Crystal & Space group & Case & Theory & Mean bond length at the Sc site for 6-fold coordination [Å] & Mean bond length at the Al site for 6-fold coordination [Å] \\
\hline
monoclinic YScAlN$_{3}$ & P2/m, monoclinic & 1/1 SL & PBEsol & 2.218 & 2.191 \\